We ran HSE06 on Cd2CsO8Ti2Tl3 [P-4, no. 81] (remark: doubtful: the cell and its end members may not have kept one structure) and found that its E_mix (ref. Cs2CdTiO4 and Tl2CdTiO4, both I-4) is 3.613 meV per atom.
When CsTlCdTiO4 [I-4] is calculated with LDA (remark: doubtful: it includes the strain energy of another functional's geometry), the E_mix (ref. Cs2CdTiO4 and Tl2CdTiO4, both I-4) is -3.860 meV per atom.
We ran LDA on Cs3TlCd2Ti2O8 [P-4] (remark: doubtful: it includes the strain energy of another functional's geometry) and found that its E_mix (ref. Cs2CdTiO4 and Tl2CdTiO4, both I-4) is 1.032 meV per atom.